Calculated properties

Calculations on a neutral silicon vacancy (site 1 of 2) in ordered Sn0.25Ge0.25Si0.5O2 [P2, #3] (24-atom supercell) with r2SCAN yield a net spin magnetization integrated over the cell of 4 Bohr magnetons and a maximum spin magnetic moment on a single atom of 0.597 Bohr magnetons.